{"formula": "second saddle point on the path by which water, aided by NH3, cleaves the In–P bond of the InP model compound In(OH)2(H2O)-PH2 in aqueous solution", "case": "3 further explicit waters, etchant at 1 mol/L, hydrolysis; at this point: In-P breaks", "xc": "ωB97M-V/SMD//B3LYP-D4", "Wiberg bond order (WBO) of the indium–phosphorus bond to the leaving group": 0.17, "IAO partial charge of the central In [e]": 1.53, "leaving P atom charge (IAO) [e]": 0.10}
{"formula": "a-InGaO (In:Ga = 1:1)", "case": "O atom (bonded to 1 In and 2 Ga at 1.84 to 2.11 Å), defect-free, quenched sample 1", "xc": "LAK on r2SCAN geometries", "remark": "such values missed their lab check; a learned potential made the glass", "C_Q(¹⁷O) [MHz]": 4.81}
{"formula": "Si–N bond scission by aqueous HF/H3PO4 in the SiN_x model cluster Si(NH2)3-NHSiH3", "case": "3 further explicit waters, etchant at 1 mol/L, its parts already together, associative path", "xc": "ωB97M-V/SMD//B3LYP-D4", "remark": "this method missed its lab check; the vibrations don't confirm a saddle", "ΔG of TS1 for Si-F bond formation at 25 °C with respect to the separate reactants [kJ/mol]": 5.8}
{"formula": "reaction Ta(CH3O)5(g) + 2 SiH3CH3(g) → TaSi2(s) + 5 CO(g) + 19/2 H2(g) + 2 CH4(g)", "xc": "CCSD(T) with measured sublimation enthalpies and rev-vdW-DF2's formation energy of the solid", "ΔH_298K for the reaction [eV]": 6.39}
{"formula": "breaking of the Si-N bond of the SiN_x model cluster Si(NH2)2(OH)-NHSiH3 by the H3PO4/H3O⁺ pair in water", "case": "3 further explicit waters, etchant at 1 mol/L, its parts already together, associative path", "xc": "PBE0-D3(BJ)/SMD//B3LYP-D4", "remark": "this method missed its lab check; no saddle was found, so a constrained structure stands in for it", "TS4 Gibbs energy ΔG referenced to the separate reactants at 25 °C (Si–N bond rupture) [kJ/mol]": -51.0}
{"formula": "3C-SiC", "case": "Pt substitutional on C, neutral, 1e20 defects/cm³", "xc": "r2SCAN + T-matrix and Boltzmann transport", "remark": "this method missed its lab check", "lattice thermal conductivity at room temperature with defect scattering from the mass difference only [W/m-K]": 165, "lattice thermal conductivity κL at room temperature including only the force-constant perturbation of the defect [W/m-K]": 282}
{"formula": "elementary step SiHCl2* + * → SiHCl* + Cl* on Cu(111)", "xc": "optB88-vdW//rev-vdW-DF2", "remark": "the same calculation in rev-vdW-DF2 missed its lab check", "forward activation barrier from the adsorbed reactant [eV]": 0.26}
{"formula": "bare α-quartz SiO2(0001), closed by siloxane bridges", "case": "band of the symmetric C-H stretch of CH2 bonded to C and N (mixed with the antisymmetric C-H stretch of CH3 bonded to C; the higher in wavenumber of 2 such; one mode per cell) at the reacting site after the step Hf(NEtMe)4 → Hf(NEtMe)3* + NEtMe*, 1.4 nm² cell", "xc": "r2SCAN+rVV10", "remark": "not checked against measurements; the product may have lower forms", "surface-normal component of the infrared intensity per cell [km/mol]": 1.8}
{"formula": "isolated neutral Mo–Cs atom pair", "case": "lowest electronic state found, positive if the Cs end is positive", "xc": "scalar-relativistic r2SCAN", "dipole moment at a separation of 1.4 Å [D]": 0.06, "dipole moment at a separation of 1.5 Å [D]": 0.14, "dipole moment at a separation of 1.6 Å [D]": 0.34, "dipole moment at a separation of 1.8 Å [D]": 0.61, "dipole moment at a separation of 2 Å [D]": 1.64, "dipole moment at a separation of 2.2 Å [D]": 6.09}
{"formula": "HfZrO4", "sg": "Pc", "case": "He migration by the interstitial mechanism, an ordered alloy, path: the lowest for long-range travel within one plane, charge 0", "xc": "HSE", "remark": "not checked against measurements", "diffusion barrier [eV]": 1.47}
{"formula": "Ni2Si", "sg": "Pnma", "case": "(101) surface, outer planes as cut: Ni/Si/Ni/Ni at depths of 0.0/0.3/0.5/0.6 Å, axes: 5.0 × 3.7 × 7.0 Å", "lab value": "Ni2Si (Pnma): work function 4.94 eV", "xc": "RPBE//rev-vdW-DF2", "remark": "not checked against measurements", "E_vac − EF [eV]": 4.7}
{"formula": "CH2CH* dissociation into CH2* and CH* on Ru(0001)", "xc": "RPBE//rev-vdW-DF2", "remark": "not checked against measurements", "reaction energy at infinite separation of the adsorbed species [eV]": -0.27}
{"formula": "surface reaction Ta(CH3)3Cl* → Ta(CH3)2Cl* + CH3* on the N termination of ε-phase TaN(10-11)", "xc": "r2SCAN+rVV10//rev-vdW-DF2", "remark": "this method puts whole depositions too far uphill", "reaction energy at infinite separation of the adsorbed species [eV]": -0.55}
{"formula": "C16 Zr2Rh", "case": "r2SCAN structure", "xc": "HSE", "remark": "the lattice has imaginary phonons at 295 K in one or more functionals", "(ρ₀λ)_a, constant mean free path [×10⁻¹⁶ Ω m²]": 10.6, "product of bulk resistivity and electron mean free path for current along c, with constant mean free path [×10⁻¹⁶ Ω m²]": 13.3, "ratio λ/⟨σ⟩ of mean free path to direction-averaged conductivity (constant λ) [×10⁻¹⁶ Ω m²]": 11.3}
{"formula": "interstitial H near the a-Al2O3/a-In3GaZn2O8 interface", "case": "3.2 Å into the amorphous Al2O3 from interface 1, bonded to 1 O at charge +1, bonded to 3 Al at charge -1", "xc": "HSE", "remark": "one site in one model; one charge is only metastable; this method missed its lab check", "(+1/0) charge transition level above the a-In3GaZn2O8 VBM [eV]": 5.39, "conduction band minimum of amorphous In3GaZn2O8 minus the (+1/0) charge transition level [eV]": -3.13, "(+1/0) charge transition level above the a-Al2O3 VBM [eV]": 5.38, "conduction band minimum of amorphous Al2O3 minus the (+1/0) charge transition level [eV]": 0.06, "(+1/-1) charge transition level above the a-In3GaZn2O8 VBM [eV]": 3.81, "conduction band minimum of amorphous In3GaZn2O8 minus the (+1/-1) charge transition level [eV]": -1.54}
{"formula": "one Zn atom on free-standing monolayer 1H-MoS2 with two neighbouring S vacancies in the upper face", "case": "at the transition state for passing through", "xc": "r2SCAN+rVV10", "sheet deformation energy [eV]": 4.95}